Computed values

clean Ge(001)-2×1 at an in-plane strain of −3.0%, neutral Bi atom on Ge's site, 1.20 nm² surface cell; r2SCAN+rVV10 (remark: includes a rearrangement of the surface); mean length of the Bi atom's bonds to the host (in the top atomic layer): 2.78 Å; mean length of the Bi atom's bonds to the host (in the third atomic layer (under a dimer row)): 2.89 Å
amorphous Ga-Zn oxide (Ga:Zn = 5:1), Ga atom (neighbours O at 1.75, 1.81, 1.96 and 2.07 Å; nearest metal Ga at 3.02 Å; 2.22 Å from the defect) at an O vacancy (charge +2; the missing O was bonded to 2 Ga and 2 Zn; nearest metals Ga at 2.2 Å, Ga at 2.4 Å, Zn at 2.5 Å, Zn at 2.8 Å and Ga at 3.4 Å); r2SCAN ΔSCF (remark: not checked against measurements; a learned potential made the glass; without the cell's charged background, about 0.2 eV higher per unit of positive charge); core-level Ga 2p binding-energy shift (relative to its element's mean in the defect-free film): 0.80 eV
aqueous conversion of [Ba(C2H4O7P2)(H2O)4]²⁻ (distorted capped trigonal prismatic, singlet, ligand bound by 3 phosphoryl O, protonated at alcohol O) to [Ba(C2H4O7P2)(H2O)6]²⁻ (dodecahedral, singlet, ligand bound by 2 phosphoryl O, protonated at alcohol O), balanced by liquid water; ligand, in any protonation state: 1-hydroxyethane-1,1-diphosphonate; PBE0-D3(BJ)/SMD//B3LYP-D4 with no outer waters (remark: not checked against measurements); standard Gibbs energy change at 25 °C: 12.5 kJ/mol
SiO2(101) surface in the α-cristobalite phase with a silanol number of 4.9 OH/nm² (single silanols), etch step (*O)SiF3 + HCl(g) + H2O(g) → *OH + H2O(g) + SiClF3(g) (HCl breaking the last Si-O back bond, with H2O as the proton's relay; once the site has reacted with 2 HF), 1.63 nm² surface cell; HSE06-D3(BJ)//r2SCAN+rVV10; theoretical gap of the thin slab with its surface states (before the step): 7.73 eV; highest occupied level of the slab (before the step, relative to vacuum): -9.20 eV; lowest unoccupied level of the slab (before the step, relative to vacuum): -1.47 eV; theoretical gap of the thin slab with its surface states (after the step, with any gaseous product gone): 7.63 eV; highest occupied level of the slab (after the step, with any gaseous product gone, relative to vacuum): -9.25 eV; lowest unoccupied level of the slab (after the step, with any gaseous product gone, relative to vacuum): -1.62 eV
Si-Ge bond breaking by F⁻(aq) in SiGe modeled as a SiH2F-GeH3 cluster, plus 3 explicit H2O, etchant conc. 1 M, proceeding associatively; ωB97M-V/SMD//B3LYP-D4 (remark: this method missed its lab check; ωB97M-V's barriers for Ge and SiGe are far above those from measured etch rates); gas-phase electronic part of the Gibbs energy barrier at 25 °C: 33.0 kJ/mol; continuum solvation part of the Gibbs energy barrier at 25 °C: 12.2 kJ/mol; zero-point part of the Gibbs energy barrier at 25 °C: -8.1 kJ/mol; thermal enthalpy part of the Gibbs energy barrier at 25 °C: 0.7 kJ/mol; entropic (-TΔS) part of the Gibbs energy barrier at 25 °C: -3.6 kJ/mol
Nb4N3 (I4/mmm, no. 139), interstitial Ir diffusion; r²SCAN (remark: not checked against measurements); migration barrier (within the (001) plane): 3.42 eV; upper bound on the migration barrier (in all three dimensions): 4.05 eV; solution energy at the highest saddle (against bulk Ir): 7.99 eV
shorted FeCAP made of (001)-oriented Pca21 Hf0.5Zr0.5O2 and Nb(110) electrodes, 8 cation planes thick, ordered alloy, bcc Nb strained to fit the film, abrupt single-domain model, polarization counted from cubic fluorite, polarized from bottom to top, with one O moved from the film's outermost layer into the electrode at the top interface, one per 79 Å², neutral cell, planes counted from the interface that the polarization points away from; r2SCAN+rVV10 (remark: not checked against measurements); density of states at the Fermi level in cation plane 7: 0.020 per eV per cation; density of states at the Fermi level in cation plane 8: 0.24 per eV per cation
monoclinic ZrO2 (P21/c), Ti on Zr's site, charge -1, spin 1/2, about C1 symmetry, nucleus: Zr with 7 O at 2.06 to 2.29 Å, 3.43 Å from the atom with the most spin; HSE (remark: hardly checked against measurements for such a metal; the isotropic part lacks core polarization); axial ⁹¹Zr hyperfine coupling b (A∥ = a + 2b): -0.29 MHz
bare Pd(111), C atom (bonded to 2 H and 2 C; one of 2 alike) of intact adsorbed Ru(EtCp)2, coverage 0.95 per nm²; RPBE ΔSCF on r2SCAN+rVV10 geometries (remark: its lab check passed, but had no case like this; partly dissociated, with a bond stretched by over 18%); core-level C 1s binding energy (from the Fermi level, calibrated to one measured line): 284.55 eV
θ-Al2O3 (C2/m), F on O's site next to N on O's site, charge -1, spin 1/2, on the O site with 3 Al at a mean 1.83 Å and the O site with 4 Al at a mean 1.93 Å, about C1 symmetry, nucleus: Al with 3 O at 1.77 to 1.80 Å and 1 F at 1.82 Å, with the most spin; PBEsol on HSE06 geometries (remark: this charge is never the stable one); quadrupole coupling eQVzz/h of ²⁷Al: 7.97 MHz; net spin on the atom (in its Voronoi cell): 0.220 electrons
clean Ir(111), surface Ir atom (bonded to 9 Ir, and to O of the adsorbate; level with the adsorbate-free surface's top heavy atom; one of 2 alike) beside the adsorbed product of the step Cu(acac)2 → Cu(acac)* + acac*, coverage = 0.98/nm2; r2SCAN on r2SCAN+rVV10 geometries (remark: the product may have lower forms); Bader charge of Ir (ground state): 0.17 e; Bader charge of Ir (with the core hole, counting its charge): 0.00 e
anosovite-type Ta3N5, vanadium substituting for Ta, Wyckoff position 8f, coordinated by 6 N at 2.09 Å on average; r²SCAN; distance from the V atom to its nearest neighbour, N (charge +4): 1.79 Å; displacement of the V atom from the lattice site (charge +4): 0.33 Å; distance from the V atom to its nearest neighbour, N (charge -1): 1.86 Å; displacement of the V atom from the lattice site (charge -1): 0.13 Å; distance from the V atom to its nearest neighbour, N (charge -2): 1.99 Å; displacement of the V atom from the lattice site (charge -2): 0.09 Å
beta-Si3N4, Tc substituting for Si (Tc_Si), charge -2, spin 1/2, about C1 symmetry, nucleus: Si with 4 N at 1.65 to 1.77 Å, 3.06 Å from the atom with the most spin; PBEsol on HSE06 geometries (remark: the isotropic part lacks core polarization); isotropic ²⁹Si hyperfine coupling a: -50.4 MHz; axial ²⁹Si hyperfine coupling b (A∥ = a + 2b): -1.80 MHz
4H-SiC (P63mc), Be on Si's site next to F on C's site, 4H polytype, charge 0, spin 1/2, on the hexagonal site of Si and the quasi-cubic site of C, about C1 symmetry, nucleus: Si with 4 C at 1.88 to 1.89 Å, 2.91 Å from the atom with the most spin; r2SCAN on HSE06 geometries (remark: this charge is never the stable one); net spin on the atom (in its Voronoi cell): 0.023 electrons
C dangling bond (backed by three Si, a C adatom over a second-layer C) with added F near the interface of nitrided SiO2 on the polar faces of 4H-SiC, d = 0.4 Å into nitrided a-SiO2, interface 1 (4H-SiC Si face, (0001)); HSE (remark: one site in one model; the site was built around H, so may be tight; a lower structure may be missing; not checked against measurements); passivation reaction energy (negative if exothermic) exchanging atoms with F2 molecules (Fermi level at mid-gap of 4H-SiC): -3.24 eV; passivation reaction energy (negative if exothermic) from HF, releasing 1/2 H2 (Fermi level at mid-gap of 4H-SiC): -0.34 eV
amorphous Si40O70 cell representing SiOₓ at x = 1.75, reaction Si-Si + NH3 → Si-NH2 + H-Si of one molecule with one Si-Si bond, at one 2.37 Å bond picked for a low transition state, with the attacked Si bonded to 3 O and 1 Si, and the leaving Si to 3 O and 1 Si at angles of 107°, 110° and 112° to the bond, in the product; r2SCAN+rVV10 (remark: the glass is a bond-switching model); Bader charge of the attacked Si: 3.23 e; Bader charge of the leaving Si: 3.13 e; Bader charge of the molecule's N: -1.64 e; Bader charge of the transferred H: -0.67 e
2×1-reconstructed clean Ge(001), reaction PH2C(CH3)3(g) → PH2* + C(CH3)3* (dissociative adsorption; the two halves go to the two atoms of one dimer) at whichever two nearby dimer atoms give the lowest path (bare Ge and bare Ge), 2.56 nm² surface cell; r2SCAN+rVV10; zero-point correction to the adsorption energy before reaction: 0.03 eV; zero-point correction to the reaction energy (from the separated reactants to the product): -0.02 eV
a-InGaZnO (In:Ga:Zn = 3:2:1), O atom (bonded to 2 In and 2 Ga at 1.84 to 2.39 Å), non-defective cell, melt-quench realization 5; LAK on r2SCAN geometries (remark: such values missed their lab check; a learned potential made the glass); quadrupole coupling C_Q of ¹⁷O: 3.40 MHz
orthorhombic Sb2Se3 (Pnma), F on Se's site, on the 4c site with 3 Sb neighbours at a mean 2.87 Å; DD-RSH-CAM (remark: a further charge may be stable; this method missed its lab check); highest stable charge: 1 e; lowest stable charge: -1 e
fluorinated (001) surface of monoclinic HfO2 with a bridging F coverage of 7.6 nm⁻², C atom (bonded to 2 O) of intact adsorbed CO2, coverage = 0.95/nm2; r2SCAN ΔSCF on r2SCAN+rVV10 geometries (remark: not checked against measurements; one of several forms of this termination; the surface is metastable, as it has a lower form; less sure, as electrons probably drifted into a level that the hole pulls down); core-level C 1s binding-energy shift (relative to C bonded to 2 O in gaseous CO2): -0.44 eV; final-state (screening) part of the C 1s shift (relative to C bonded to 2 O in gaseous CO2): -1.77 eV
a-InGaZnO (In:Ga:Zn = 4:1:1), O atom (bonded to 2 In, 1 Ga and 1 Zn; 3.65 Å from the defect) at an O vacancy (charge +2; the missing O was bonded to 2 In and 1 Ga; nearest metals In at 2.5 Å, Ga at 2.6 Å, In at 2.6 Å, In at 3.2 Å and In at 3.5 Å); r²SCAN (remark: such values missed their lab check; a learned potential made the glass; the sign means little, as η is near 1); quadrupole coupling C_Q of ¹⁷O: -1.66 MHz; field-gradient asymmetry η: 0.94
a-InGaZnO (In:Ga:Zn = 2:2:1), O atom (neighbours Ga at 1.89 Å (which has 4 O), Zn at 2.00 Å (4 O), Ga at 2.03 Å (5 O), In at 2.24 Å (6 O)), pristine, quenched model 7, 1 eV broadening, energies calibrated against the measured ZnO peak; r2SCAN with a full core hole (remark: not checked against measurements; a learned potential made the glass); peak cross-section of the O K-edge absorption (1st of 3 peaks): 1.23 Mb; peak cross-section of the O K-edge absorption (2nd of 3 peaks): 0.80 Mb; peak cross-section of the O K-edge absorption (3rd of 3 peaks): 0.46 Mb
amorphous In-Zn oxide (In:Zn = 1:2), O atom (bonded to 1 In and 3 Zn; 2.95 Å from the defect) at interstitial H (charge +1; as a hydroxyl; nearest metals Zn at 2.2 Å, Zn at 2.5 Å, In at 2.6 Å, In at 2.6 Å and In at 2.8 Å); HSE06 on r2SCAN geometries (remark: such values missed their lab check; a learned potential made the glass); quadrupole coupling C_Q of ¹⁷O: 2.27 MHz
perovskite-type SrTiO3/SrZrO3 superlattice with (001) interfaces, (3,1) stacking, σ = 0, Pc, pseudocubic setting, a ≤ b; PBEsol on r2SCAN+rVV10 geometries (remark: not checked against measurements; its symmetry isn't settled); mean Born effective charge of Sr along a: 2.53 e; mean Born effective charge of Sr along b: 2.53 e; mean Born effective charge of Sr along c: 2.57 e; mean Born effective charge of Ti along a: 6.54 e; mean Born effective charge of Ti along b: 6.54 e; mean Born effective charge of Ti along c: 6.65 e
CH3Br adsorbed on the (110) facet of tetragonal-phase MoSi2 terminated by molybdenum and silicon; rev-vdW-DF2; shortest bond from adsorbate Br to surface Mo: 2.72 Å; C-H bond length within the adsorbate: 1.09 Å; C-Br bond length within the adsorbate: 1.99 Å
a-InGaZnO (In:Ga:Zn = 2:1:3), O atom (neighbours Zn at 1.94 Å (which has 4 O), Ga at 1.96 Å (5 O), Zn at 2.03 Å (4 O), Zn at 2.06 Å (5 O); 3.04 Å from the defect) at an O vacancy holding one H (charge +1; as H on metal; the missing O was bonded to 1 In and 2 Zn; nearest metals Zn at 1.8 Å, In at 2.0 Å, Zn at 2.6 Å, Zn at 3.4 Å and Zn at 3.4 Å); r²SCAN (remark: not checked against measurements; a learned potential made the glass; without the cell's charged background, about 0.2 eV higher per unit of positive charge; with the core hole its sign may differ); initial-state O 1s binding-energy shift (relative to its element's mean in the defect-free film): 0.78 eV; initial-state O 1s binding-energy shift (relative to the same atom without the defect): 0.27 eV
gas-phase oxidative addition Rh(C2H4)Cp + HBr → RhH(C2H4)CpBr; CCSD(T)//ωB97X-D3(BJ) (remark: the same calculation in ωB97M-V missed its lab check on transition metals' reaction enthalpies); reaction enthalpy at 298 K: -163.2 kJ/mol
bare W(110), surface W atom (bonded to H and 10 W; level with the adsorbate-free surface's top heavy atom; one of 3 alike) beside the adsorbed product of the step Me* → CH2* + H* (earlier: Me is adsorbed alone), coverage 0.88 per nm²; r2SCAN+rVV10 (remark: the product may have lower forms); bond length W-H: 2.03 Å; shortest bond length W-W: 2.69 Å; longest bond length W-W: 3.18 Å
SiH4 on Co/Si-terminated CoSi(100) with 13.7 preadsorbed Si atoms per nm², surface cell area 1.17 nm²; rev-vdW-DF2 (remark: this method missed its lab check on clean surfaces); adsorption energy (negative if bound): -0.27 eV
initially unpassivated, dimerized silicon (100) in the buckled p(2×2) structure, after adsorbing 1.7 iodine atoms per nm², removal of one surface atom as SiI(g), 1.18 nm² surface cell; r2SCAN+rVV10 (remark: not checked against measurements; an upper bound); removal energy (at the easiest site found, with any ligands taken from the surface): 5.85 eV
one Ta adatom on strained Al(111) (εxx = εyy = +3%); r2SCAN+rVV10; distance to the nearest Al atom (at the easiest hop's saddle): 2.49 Å; height above the clean surface's outermost atom (at the easiest hop's saddle): 1.69 Å; magnitude of its Hirshfeld spin moment (at the easiest hop's saddle): 1.26 μB
F diffusion along the Σ11 (113)[1-10] symmetric tilt grain boundary in bcc Mo; GGA-PBEsol (remark: the same calculation in r2SCAN missed its lab check); activation energy including any defect formation (along [1-10]): 0.38 eV; activation energy including any defect formation (along [33-2]): 2.48 eV; activation energy in the easiest direction minus the bulk's: -0.27 eV; activation energy in the easiest direction minus the bulk's, plus the segregation energy: -2.88 eV